Computed values

compound  space group  case  method  remark  result
rock salt AgCl(001) surface  Fm-3m  8.4 Å film  DFT (PBE)  -  specific surface energy 0.13 J/m²
Ir1 Ru1 Si4(11-20) surface  R-3m  8.0 Å film  DFT-LDA  doubtful: it includes the strain energy of another functional's geometry  specific surface energy 1.66 J/m²
Al4 Ga1 P3 Sb2  R3m  -  SevenNet-0+D3(BJ) (machine-learned potential)  -  C44 15.17 GPa; ν_VRH 0.349; empirically estimated Vickers hardness 3.352 GPa; longitudinal wave velocity of the polycrystalline aggregate 5.103 km s⁻¹; aggregate shear-wave velocity VS 2.457 km s⁻¹; Debye temperature ΘD from the average sound velocity 288.2 K
In3 S1 Sb3 Se2 Te6  -  2D slab  BLYP  doubtful: the cell and its end members may not have kept one structure  mixing enthalpy ΔH_mix with respect to InSbSeTe2 and InSbSTe2 in the same 2D structure -0.685 meV per atom
Al1 Ga1 In2 P4(11-20) surface  P3m1  4.0 Å film  DFT (PBEsol)  -  ionization potential 5.65 eV
Ba2 F3 H1  R3m  -  PET-MAD-S 1.6 (machine-learned potential)  -  C44 25.40 GPa; ν_VRH 0.276; longitudinal wave velocity of the polycrystalline aggregate 4.356 km s⁻¹; aggregate shear-wave velocity VS 2.423 km s⁻¹; Debye temperature ΘD from the average sound velocity 296.6 K
As4 Ga5 Sb1(100) surface  Imm2  8.2 Å film  HSE06@PBE  -  ionization potential 5.20 eV
Pb1 S1 Se1 Sn1(11-20) surface  R3m  8.4 Å film  PET-OMat-S (machine-learned potential)  -  specific surface energy 0.17 J/m²
1T-TiS2  P-3m1  N substituting for S, under +1.5% of biaxial strain in the (0001) plane, 1 in 18  PBE+D3(BJ)  -  length of lattice vector a 3.412 Å; unit-cell edge length c 5.429 Å; ⟨d⟩ from the doped site to its 3 NNs 1.925 Å; per-atom volume change ΔV/V0 -0.996 %
Hf1 Nb1 S4  P-3m1  substitutional Sb impurity at the Nb site (SbNb), 1 in 4  PBE+D3(BJ)  -  energy of substitution 2.45 eV
Ge1 Si1  Cm  substitutional Al impurity at the Si site (AlSi) (site 2 of 4), 1 in 16  AM05  doubtful: it includes the strain energy of another functional's geometry  energy of substitution 0.65 eV
Cd1 O4 Zn3  P3m1  neutral Zn vacancy (VZn) (site 1 of 3), 32-atom cell  revPBE+D3(BJ)  doubtful: the moment doesn't fit the electron count, so bands are partly filled on this k-mesh  cell spin magnetic moment 1.863 μB; largest on-site spin moment 0.350 μB
Mo1 S1 Se1  P-6m2  substitutional Sc impurity at the Mo site (ScMo) (next to 6 S), 1 in 8  optB88-vdW  doubtful: it includes the strain energy of another functional's geometry  energy of substitution -0.38 eV
K2 O1 S3 Y2  Pm  -  DFT (PBEsol)  -  atomic volume 23.3 Å³ per atom
Ba1 O6 Ru1 Sr1 Zr1  Cm  -  MACE-MPA-0 (machine-learned potential)  -  incompressibility 125 GPa
Cr1 Li4 Mo1 O8  Amm2  substitutional Mg impurity at the Li site (MgLi) (site 1 of 3), 1 in 8  vdW-DF  -  cell spin magnetic moment 1 μB; largest on-site spin moment 0.742 μB
sanmartinite (ZnWO4)  -  (001)-oriented surface, 9.8 Å film  DFT (PBEsol)  -  specific surface energy 1.08 J/m²
Ge1 N4 Si2  Imma  neutral Si vacancy (VSi) (4-fold site), 28-atom cell, from the pure elements  DFT (PBE)  -  formation energy E_f 8.98 eV
Cs1 H4 O8 P2 Rb1  Pm  -  DFT (PBE)  -  E_f -1.82 eV per atom
In2Ga2AlP5  Cm  neutral P vacancy (next to 2 Ga and 2 In), 30-atom cell  DFT-LDA  doubtful  cell spin magnetic moment 0.000 μB; largest on-site spin moment 0.000 μB
perovskite LaLuO3  -  -  DFT-LDA  -  length of lattice vector a 5.897 Å; unit-cell edge length b 8.202 Å; unit-cell edge length c 5.721 Å; density 8.686 g/cm^3; average nearest-neighbor distance 2.197 Å; minimum interatomic distance 2.155 Å
C2 Hf1 Si1(11-20) surface  R3m  8.2 Å film  DFT-LDA  doubtful: it includes the strain energy of another functional's geometry  specific surface energy 1.95 J/m²
CuGaSe2  P-4m2  Zn substituting for Ga, 1 in 8  PW91  doubtful: it includes the strain energy of another functional's geometry  energy of substitution 0.01 eV
Nb2 S6 Sn1  C2/m  2D slab, 1 layer  PBE+D3(BJ)  -  energy of cleavage 0.52 J/m²